Simulation summary

[r2SCAN+rVV10] PtAu (R-3m): formation energy from the elements = 0.02 eV atom⁻¹
[HSE06+D3] ZnGa2GeN4 (Pmn21): formation energy from the elements = -0.50 eV atom⁻¹
[r2SCANh] ZnAlON (Pmc21): formation energy from the elements = -1.72 eV atom⁻¹
[r2SCAN+U] CuFeAu₂O₄ (P2/m, no. 10): formation energy from the elements = -0.79 eV atom⁻¹
[HSE06] LaAgOTe (P4/nmm, no. 129): formation energy from the elements = -2.06 eV atom⁻¹
[r2SCAN] NiSeO₄ (Cmcm, no. 63): formation energy from the elements = -0.88 eV atom⁻¹
[r2SCAN] Cu₂TcBr₆ (P2₁/c, no. 14): formation energy from the elements = -0.50 eV atom⁻¹
[r2SCAN+U] LiFeMoO₄Cl (P2₁/m, no. 11): formation energy from the elements = -1.91 eV atom⁻¹
[optB86b-vdW] PbBrCl (Pnma, no. 62): formation energy from the elements = -1.16 eV atom⁻¹
[rev-vdW-DF2] Ga₂Se₅ (C2/m, no. 12): formation energy from the elements = -0.38 eV atom⁻¹
[r2SCAN+rVV10] Nd₂O₂(O₂) (C2/m, no. 12): formation energy from the elements = -3.15 eV atom⁻¹
[r2SCAN+rVV10] CaCu5-type SrPt₅: formation energy from the elements = -0.57 eV atom⁻¹